Task: estimate the r2SCAN with HSE06 band edges result for Ru on ZnSe(001) (remark: this method failed a lab check: a barrier's change between two contacts on one III–V crystal; this method failed a lab check: a barrier's change between two nitrides or other such compounds on Si or Ge).
Answer: n-type SBH 1.56 eV and p-type SBH 0.73 eV

Q: What does r2SCAN with HSE06 band edges give for the Cr3Ga/AlN(000-1) metal-semiconductor junction (remark: this method failed its lab check)?
A: The n-type SBH is 2.79 eV and the p-type SBH is 2.81 eV.